DFT results

formula, system, method, remark, result
2H-WSe2, "phosphorus at the selenium position next to tantalum at the tungsten position, 2H polytype, at the measured lattice, charge 0, Cs symmetry, local vibrational mode: the highest of 3", HSE06, -, harmonic vibrational frequency 383 1/cm
Ge, "interstitial cobalt, at the measured lattice, charge +1, spin 1, about Td symmetry, nucleus: Ge with 4 Ge at 2.45 to 2.49 Å and 1 Co at 2.53 Å, 2.53 Å from the atom with the most spin, mean of 4 alike", HSE06, the isotropic part lacks core polarization, ⁷³Ge hyperfine principal value A_1 (ordered by increasing magnitude) -1.28 MHz; germanium-73 hyperfine tensor eigenvalue with the middle absolute value -2.49 MHz; germanium-73 hyperfine interaction along the principal axis of strongest coupling -2.49 MHz
amorphous GaZnO_x (Ga/Zn = 5/1), "Ga atom (bonded to 4 O; 3.52 Å from the defect) at an O vacancy (charge 0; the missing O was bonded to 3 Ga; nearest metals Ga at 1.5 Å, Ga at 1.5 Å, Ga at 2.4 Å, Ga at 2.9 Å and Ga at 3.3 Å)", LAK on r2SCAN geometries, such values missed their lab check; a learned potential made the glass, C_Q(⁷¹Ga) -12.5 MHz
F at the (10-13)[1-210] symmetric tilt grain boundary in hcp Ru, "most stable interstitial site, one solute atom per 0.67 nm²", r2SCAN, this method missed its lab check, energy of the segregated solute minus that of the solute on a substitutional site in bulk Ru -0.28 eV